Within RPA@r²SCAN, Au$_3$Sn (Fm-3m) is found to have an E$_{form}$ of 0.0 eV atom⁻¹.
Ag4CuIn3 (P2/m) was studied in DFT (r2SCAN) (remark: doubtful: it includes the strain energy of another functional's geometry), where its E$_{form}$ equals 0.0 eV atom⁻¹.
Ti$_3$Ni$_3$PtP$_4$ (Cm) was studied in DFT (r2SCAN), where its E$_{form}$ equals -0.9 eV atom⁻¹.
Within SevenNet-l3i5 (machine-learned potential), divanadium nitride (P4$_2$/mnm) is found to have an E$_{form}$ of -1.0 eV atom⁻¹. When V2N (P-31m) is measured, the formation enthalpy is -264.5 kJ/mol, or -0.9138 eV/atom (298 K).
Within MACE-MPA-0 (machine-learned potential), V$_2$CrRu$_9$ (P4/mmm) is found to have an E$_{form}$ of 0.0 eV atom⁻¹.
Sb$_3$AsN$_{12}$ (R3m) was studied in PET-OMAD-S (machine-learned potential) (remark: doubtful: it includes the strain energy of another functional's geometry), where its E$_{form}$ equals 1.0 eV atom⁻¹.
Within RPA@r²SCAN, B$_4$N$_3$As (Amm2) is found to have an E$_{form}$ of -0.3 eV atom⁻¹.
GaCoF6 (R-3) was studied in DFT (r2SCAN), where its E$_{form}$ equals -2.5 eV atom⁻¹.
Within DFT (r2SCAN), YRu (P6$_3$/mmc) is found to have an E$_{form}$ of -0.3 eV atom⁻¹.
Within MACE-MPA-0 (machine-learned potential), YRh$_2$GaPb (P4/nmm) is found to have an E$_{form}$ of -0.5 eV atom⁻¹.
Sr$_2$Ir (Fm-3m) was studied in r²SCAN-L, where its E$_{form}$ equals -0.2 eV atom⁻¹.
TaSiC2 (P3m1) was studied in DFT (r2SCAN), where its E$_{form}$ equals 0.0 eV atom⁻¹.
AlVTa$_2$O$_8$ (I-4) was studied in DFT-PBEsol, where its E$_{form}$ equals -2.8 eV atom⁻¹.
Within DFT (r2SCAN), CuAlSeTe (R3m) is found to have an E$_{form}$ of -0.5 eV atom⁻¹.
Ti$_3$C$_2$O (C2/m) was studied in MACE-MPA-0 (machine-learned potential), where its E$_{form}$ equals -1.6 eV atom⁻¹.
Within DFT (LDA), Cs2HfF6 (Fm-3m) (remark: doubtful: it includes the strain energy of another functional's geometry) is found to have an E$_{form}$ of -3.8 eV atom⁻¹.